Calculated properties

Within DFT-r2SCAN, Li2Pt(OH)6 (lithium hexahydroxyplatinate) [#14] is found to have a mean Li Bader volume of 3.1 Å³, a mean Pt Bader volume of 12.7 Å³, a mean O Bader volume of 15.2 Å³ and a mean H Bader volume of 1.9 Å³. Within DFT-r2SCAN, Mg5Ag [Cm] is found to have a mean Mg Bader volume of 12.2 Å³ and a mean Ag Bader volume of 47.9 Å³. Within r2SCAN+rVV10, FrAgPaSe3 (francium silver protactinium selenide) [#63] is found to have a mean Fr Bader volume of 41.4 Å³, a mean Ag Bader volume of 20.9 Å³, a mean Pa Bader volume of 21.3 Å³ and a mean Se Bader volume of 34.6 Å³. Within r2SCAN+rVV10, C15H13ClN2O3 [#2] is found to have a mean C Bader volume of 9.8 Å³, a mean H Bader volume of 4.8 Å³, a mean O Bader volume of 17.6 Å³, a mean N Bader volume of 13.3 Å³ and a mean Cl Bader volume of 35.6 Å³. Sc2ZrTe4 (scandium zirconium telluride) [#12] was studied in r2SCAN+rVV10, where its mean Sc Bader volume equals 12.0 Å³, its mean Zr Bader volume equals 16.5 Å³ and its mean Te Bader volume equals 39.2 Å³. Y2NICl2 [#12] was studied in r2SCAN+rVV10, where its mean Y Bader volume equals 14.5 Å³, its mean N Bader volume equals 18.1 Å³, its mean I Bader volume equals 44.1 Å³ and its mean Cl Bader volume equals 29.8 Å³. Within DFT-r2SCAN, V5Ga2Si (vanadium gallium silicide) [#140] is found to have a mean V Bader volume of 11.8 Å³, a mean Ga Bader volume of 16.3 Å³ and a mean Si Bader volume of 18.9 Å³. ZrF4·3H2O [#2] was studied in r2SCAN+rVV10, where its mean Zr Bader volume equals 9.4 Å³, its mean O Bader volume equals 15.7 Å³, its mean H Bader volume equals 1.5 Å³ and its mean F Bader volume equals 14.7 Å³. Within DFT-r2SCAN, Sc6In2B (scandium indium boride) [#225] is found to have a mean Sc Bader volume of 14.0 Å³, a mean In Bader volume of 42.4 Å³ and a mean B Bader volume of 20.6 Å³. Within r2SCAN+rVV10, Cs3KNa2I6 (cesium potassium sodium iodide) [#12] is found to have a mean Cs Bader volume of 41.2 Å³, a mean K Bader volume of 22.5 Å³, a mean Na Bader volume of 11.2 Å³ and a mean I Bader volume of 61.1 Å³. Zn2InGa [Cmcm] was studied in DFT-r2SCAN, where its mean Zn Bader volume equals 16.7 Å³, its mean In Bader volume equals 22.1 Å³ and its mean Ga Bader volume equals 18.6 Å³. TlPuSiS4 [#2] was studied in r2SCAN+rVV10, where its mean Tl Bader volume equals 30.3 Å³, its mean Pu Bader volume equals 20.3 Å³, its mean Si Bader volume equals 5.4 Å³ and its mean S Bader volume equals 29.2 Å³. ordered Hg0.5Cd0.5Te [#31] was studied in r2SCAN+rVV10, where its mean Hg Bader volume equals 29.7 Å³, its mean Cd Bader volume equals 24.6 Å³ and its mean Te Bader volume equals 42.1 Å³. the Hf-Ru-Rh-Ga compound HfRuRhGa [#216] was studied in DFT-r2SCAN, where its mean Hf Bader volume equals 11.9 Å³, its mean Ru Bader volume equals 18.1 Å³, its mean Rh Bader volume equals 18.0 Å³ and its mean Ga Bader volume equals 12.5 Å³. Within DFT-r2SCAN, Sc5IrAl4 [P4/mmm] is found to have a mean Sc Bader volume of 11.9 Å³, a mean Ir Bader volume of 27.1 Å³ and a mean Al Bader volume of 24.9 Å³. MnF4 [Cmce] was studied in r2SCAN+U+rVV10, where its mean Mn Bader volume equals 6.3 Å³ and its mean F Bader volume equals 12.4 Å³. La4Co3MnO12 [P-1] was studied in r2SCAN+U, where its mean La Bader volume equals 17.2 Å³, its mean Co Bader volume equals 7.6 Å³, its mean Mn Bader volume equals 6.5 Å³ and its mean O Bader volume equals 11.3 Å³. Within DFT-r2SCAN, the Sr-Rh-Ga compound Sr6RhGa2 [#189] is found to have a mean Sr Bader volume of 24.7 Å³, a mean Rh Bader volume of 49.9 Å³ and a mean Ga Bader volume of 54.6 Å³. Within r2SCAN+rVV10, Pu2H2IBr3 [#156] is found to have a mean Pu Bader volume of 19.6 Å³, a mean H Bader volume of 7.4 Å³, a mean I Bader volume of 40.0 Å³ and a mean Br Bader volume of 33.9 Å³. HgAl2O4 [I-4] was studied in DFT-r2SCAN, where its mean Hg Bader volume equals 21.0 Å³, its mean Al Bader volume equals 3.5 Å³ and its mean O Bader volume equals 16.9 Å³. Within DFT-r2SCAN, the Co-Ir compound CoIr8 [#139] is found to have a mean Co Bader volume of 9.5 Å³ and a mean Ir Bader volume of 14.5 Å³. Within DFT-r2SCAN, Li2ScNpS4 [P2/m] is found to have a mean Li Bader volume of 3.9 Å³, a mean Sc Bader volume of 10.4 Å³, a mean Np Bader volume of 19.9 Å³ and a mean S Bader volume of 30.1 Å³. Within r2SCAN+rVV10, C4H4CoN2O6V2 [#15] is found to have a mean Co Bader volume of 8.7 Å³, a mean V Bader volume of 7.0 Å³, a mean C Bader volume of 9.5 Å³, a mean O Bader volume of 14.9 Å³, a mean N Bader volume of 13.3 Å³ and a mean H Bader volume of 5.4 Å³. PrTi2Al20 [Fd-3m] was studied in DFT-r2SCAN, where its mean Pr Bader volume equals 20.4 Å³, its mean Ti Bader volume equals 11.4 Å³ and its mean Al Bader volume equals 17.4 Å³. Within r2SCAN+rVV10, C8H24Cl2N2Si4 [#14] is found to have a mean N Bader volume of 19.3 Å³, a mean H Bader volume of 7.3 Å³, a mean Si Bader volume of 4.1 Å³, a mean C Bader volume of 14.5 Å³ and a mean Cl Bader volume of 35.4 Å³. Cu4NiGe2S7 [#5] was studied in DFT-r2SCAN, where its mean Cu Bader volume equals 13.4 Å³, its mean Ni Bader volume equals 12.9 Å³, its mean Ge Bader volume equals 13.5 Å³ and its mean S Bader volume equals 22.7 Å³. Ra2RhNbO6 (radium rhodium niobium oxide) [#225] was studied in DFT-r2SCAN, where its mean Ra Bader volume equals 22.9 Å³, its mean Rh Bader volume equals 11.9 Å³, its mean Nb Bader volume equals 9.0 Å³ and its mean O Bader volume equals 11.8 Å³. Within r2SCAN+rVV10, GaAl2Te3 (gallium aluminum telluride) [#12] is found to have a mean Ga Bader volume of 22.8 Å³, a mean Al Bader volume of 10.4 Å³ and a mean Te Bader volume of 46.7 Å³. Within r2SCAN+rVV10, RbHoTe2 (rubidium holmium telluride) [#166] is found to have a mean Rb Bader volume of 29.5 Å³, a mean Ho Bader volume of 17.6 Å³ and a mean Te Bader volume of 49.0 Å³. Within DFT-r2SCAN, NbCr4Sn [F-43m] is found to have a mean Nb Bader volume of 15.0 Å³, a mean Cr Bader volume of 12.4 Å³ and a mean Sn Bader volume of 18.4 Å³. Within DFT-r2SCAN, Y2Pt4CuGe3 (yttrium platinum copper germanide) [#115] is found to have a mean Y Bader volume of 15.5 Å³, a mean Pt Bader volume of 22.9 Å³, a mean Cu Bader volume of 12.8 Å³ and a mean Ge Bader volume of 15.1 Å³. Ag6TaVS8 (silver tantalum vanadium sulfide) [#115] was studied in r2SCAN+rVV10, where its mean Ag Bader volume equals 22.7 Å³, its mean Ta Bader volume equals 13.7 Å³, its mean V Bader volume equals 9.7 Å³ and its mean S Bader volume equals 30.2 Å³.